Cs2TlMn2Cl7 (I4/mmm); r2SCAN+U+rVV10; nearest neighbours (Mn–Cl): 2.51 Å; nearest neighbours (Cs–Cl): 3.46 Å; nearest neighbours (Tl–Cl): 3.49 Å
orthorhombic TiMo3 (#71); r²SCAN; nearest neighbours (Mo–Mo): 2.69 Å; nearest neighbours (Ti–Mo): 2.71 Å
rhombohedral CsK2LaI6 (#146); r2SCAN+rVV10; nearest neighbours (La–I): 3.19 Å; nearest neighbours (K–I): 3.41 Å; nearest neighbours (Cs–I): 3.72 Å
orthorhombic Ta3Ru (#63); r²SCAN; nearest neighbours (Ta–Ru): 2.77 Å; nearest neighbours (Ta–Ta): 2.78 Å
monoclinic C7H17NaO10 (#4); r2SCAN+rVV10; nearest neighbours (H–O): 0.97 Å; nearest neighbours (H–C): 1.09 Å; nearest neighbours (C–O): 1.24 Å; nearest neighbours (Na–O): 2.28 Å
triclinic YWO4Br (#2); r²SCAN; nearest neighbours (W–O): 1.76 Å; nearest neighbours (Y–O): 2.24 Å; nearest neighbours (Y–Br): 2.90 Å
trigonal TlCeMgBr6 (#163); r2SCAN+U; nearest neighbours (Mg–Br): 2.70 Å; nearest neighbours (Ce–Br): 2.93 Å; nearest neighbours (Tl–Br): 3.33 Å
LaNiI (P-3m1); r2SCAN+rVV10; nearest neighbours (Ni–Ni): 2.44 Å; nearest neighbours (La–Ni): 2.94 Å; nearest neighbours (La–I): 3.30 Å
orthorhombic La2Zn5Sn (#63); r²SCAN; nearest neighbours (Zn–Zn): 2.56 Å; nearest neighbours (Zn–Sn): 2.68 Å; nearest neighbours (La–Zn): 3.16 Å
orthorhombic Cs2CmNb2O7 (#63); r²SCAN; nearest neighbours (Nb–O): 1.84 Å; nearest neighbours (Cm–O): 2.39 Å; nearest neighbours (Cs–O): 2.83 Å
monoclinic Sc2PdGa2 (#12); r²SCAN; nearest neighbours (Pd–Ga): 2.46 Å; nearest neighbours (Ga–Ga): 2.54 Å; nearest neighbours (Sc–Ga): 2.87 Å
tetragonal Sc5NiRu4 (#123); r²SCAN; nearest neighbours (Sc–Ru): 2.71 Å; nearest neighbours (Sc–Ni): 2.76 Å